Computed values

When PtCo4Ni3 (Pmm2) (+2% biaxial strain in the (010) plane, other dimensions held) is calculated with r²SCAN, the electronic density of states near the Fermi level (within about 0.2 eV) is 1.000 states/eV per atom, the spin polarization around the Fermi energy is -72.00 % and the highest spin moment of any atom is 2.018 μB.
We ran r2SCAN+rVV10 on MoS3 (Pnma, No. 62) and found that its effective mass of electrons is 1.19 m_e.
When Al3Co4Si (R3, No. 146) ([1-100], [0001] shear strain component = +1.8%) is calculated with r²SCAN, the ⟨dNN⟩ is 2.313 Å, the minimum distance from Al to its nearest neighbors is 2.349 Å and the longest Al bond length in the first coordination shell is 2.837 Å.
When MgZrIrIn (F-43m) is calculated with optB86b-vdW, the c44 is 93.51 GPa, the Voigt-Reuss-Hill Poisson ratio ν_VRH is 0.340, the longitudinal sound velocity vl (polycrystalline) is 4.541 km/s, the polycrystalline transverse sound velocity is 2.236 km/s and the Debye temperature from elastic constants is 285.7 K.